First-principles data

crystal & symmetry & case & method & remark & result \\
\hline
zircon-type HfSiO4 & - & antisite silicon on the hafnium sublattice (SiHf), charge -1, spin 1/2, about C1 symmetry, nucleus: O with 2 Si at 1.67 to 1.78 Å and 1 Hf at 2.22 Å, 1.78 Å from the atom with the most spin & DD-PBE0 on HSE06 geometries & - & isotropic ¹⁷O hyperfine coupling a -20.0 MHz; axial ¹⁷O hyperfine coupling b (A∥ = a + 2b) -6.01 MHz; quadrupole coupling eQVzz/h of ¹⁷O 4.39 MHz; net spin on the atom (in its Voronoi cell) 0.032 electrons \\
the aqueous oxidation of the Ge-H bond of Ge(GeH3)F2-H (a cluster model of germanium) by H2O2 & - & 3 further explicit waters, etchant at 1 mol/L, an alternative to the lowest path found, one-step oxidation & PBE0-D3(BJ)/SMD//B3LYP-D4 & this method missed its lab check; a closed shell was kept, though an open one is lower; ωB97M-V's barriers for Ge and SiGe are far above those from measured etch rates & Gibbs energy barrier at 25 °C (largest rise from the reactants or any minimum reached first) 138.0 kJ/mol \\
gas-phase dissociative electron attachment e⁻ + InMe2(NHMe) → InMe2⁻ + NHMe & - & - & CCSD(T)//ωB97X-D3(BJ) & not checked against measurements & thermochemical threshold energy at 0 K 1.70 eV \\
gaseous Si(OCH3)4 & - & - & ωB97X-D3(BJ) & - & dipole moment 0.01 D \\
isolated Cd⁰–Xe⁰ atom pair & - & most stable electronic state found within the spin-unrestricted approach & scalar-relativistic r2SCAN & - & net number of unpaired spins (0.9 Å apart) 0.00; net number of unpaired spins (1 Å apart) 0.00; net number of unpaired spins (1.1 Å apart) 0.00; net number of unpaired spins (1.2 Å apart) 0.00; net number of unpaired spins (1.3 Å apart) 0.00; net number of unpaired spins (1.4 Å apart) 0.00 \\
orthorhombic Al2Ti & Cmmm & no deviation from stoichiometry, axial ratio b/a greater than 1 & PBEsol + transition-state theory with r2SCAN vibrations & the same calculation in r2SCAN missed its lab check on diffusion in compounds; a lower path may exist & Arrhenius activation energy at 300 °C of the net-transport (not tracer) diffusivity of Al (along a) 2.80 eV; log10 of the net-transport (not tracer) diffusivity of Al in cm²/s at 100 °C (along a) -39.3; log10 of the net-transport (not tracer) diffusivity of Al in cm²/s at 300 °C (along a) -26.1; log10 of the net-transport (not tracer) diffusivity of Al in cm²/s at 400 °C (along a) -22.4 \\
one K atom on unsupported monolayer 1H-MoS2 with a 21.8° tilt boundary of pentagon-heptagon pairs, Mo-Mo bonded & - & - & r2SCAN+rVV10 & this method missed its lab check & binding energy (at its deepest site, against the free atom, positive if bound) 3.40 eV; energy relative to the free atom (at the transition state for passing through) 4.36 eV; energy relative to bulk K (at its deepest site) -2.48 eV; energy relative to bulk K (at the transition state for passing through) 5.28 eV; energy relative to an adatom on the pristine sheet (at its deepest site) -1.46 eV; energy relative to an adatom on the pristine sheet (at the transition state for passing through) 6.30 eV \\
Si(001)-(2×1):Cl surface & - & band of the Si-Cl stretch of Cl bonded to Si (one mode per cell) at the reacting site before the step SiCl2(g) + Cl* → SiCl3* (at a surface Si atom), 2.4 nm² surface cell & r2SCAN+rVV10 & - & harmonic wavenumber 549 cm-1 \\
carbon-doped oxide (SiCOH) with one CH3 for every three Si (amorphous Si30C10O55H30 model) & - & one triplet O2 molecule, at the limiting aperture of a single model cell, centered 1.77 Å from the closest atom of the undeformed glass, with a nearest contact of 2.37 Å from diffusant O to network H & transition-state theory on r2SCAN+rVV10 & not checked against measurements; the glass is a bond-switching model; the search can miss sites where the gas takes an electron or reacts; uncertain by an order of magnitude or more; a real film may be far more permeable & log10 of the permeability in mol/(m s Pa) (that cell's, dilute gas, 25 °C) -18.9; log10 of the permeability in mol/(m s Pa) (that cell's, dilute gas, 200 °C) -17.4; log10 of the permeability in mol/(m s Pa) (that cell's, dilute gas, 400 °C) -16.5 \\
Cr/Cu(111) surface alloy with 0.25 ML Cr in the top layer & - & - & r2SCAN+rVV10 & the added element's arrangement is assumed & work function 4.65 eV \\
Ru(cymene)(chd) adsorbed on Ru(10-15) & - & chd: 1,3-cyclohexadiene, cymene: p-cymene & optB88-vdW//rev-vdW-DF2 & the same calculation in rev-vdW-DF2 missed its lab check on binding energies & harmonic free energy of adsorption at 10 Pa (200 °C) -4.12 eV; harmonic free energy of adsorption at 10 Pa (300 °C) -3.81 eV; harmonic free energy of adsorption at 10 Pa (400 °C) -3.50 eV \\
CsCl-type RhAl(110) surface with a 0.5 ML homoepitaxial adlayer of randomly occupied lattice sites & - & averaged over 2 configurations, surface cell area 100 Å² & r²SCAN & not checked against measurements; a wider cell would probably scatter more & fraction of reflected electrons that keep their in-plane wavevector 0.59; fraction of electrons reflected into another band 0.30 \\